Computed values

A $\mathrm{Si_{N}}$ center in WN (space group Pm-3m) was studied in RPBE on r2SCAN geometries (remark: not checked against measurements), where its defect formation energy of dissolved Si, chemical potentials set by bulk Si and N$_{2}$ equals 2.26 eV.
Within RPBE on r2SCAN geometries, W on Nb's site in Nb2N (space group P-31m) (rich limits set by the pure elements or spontaneous vacancies, ignoring other compounds) (remark: not checked against measurements) is found to have a heat of solution of bulk tungsten at the Nb-rich limit of 1.24 eV and a heat of solution of bulk tungsten at the N-rich limit of 0.02 eV.
S bound to the Ti vacancy in TiAl (space group P4/mmm) (S next to 4 Ti and 8 Al, including the vacancy's formation, S taken from H2S with release of H2, removed Ti referred to the pure element) was studied in RPBE on rescaled r2SCAN geometries (remark: not checked against measurements; run without spin, though r2SCAN would give the crystal moments), where its E$_{sol}$ (no ZPE) equals 0.61 eV and its ΔE$_{sol}$ (with r2SCAN ZPE correction) equals 0.52 eV.
Within PBEsol on rescaled r2SCAN geometries, a $\mathrm{F_{i}}$ center in Pt (space group Fm-3m) (most stable site, F next to 4 Pt, F taken from HF with release of H2) (remark: not checked against measurements; run without spin, though r2SCAN would give the crystal moments) is found to have an E$_{sol}$ (no ZPE) of 5.65 eV and a ΔE$_{sol}$ (with r2SCAN ZPE correction) of 5.59 eV.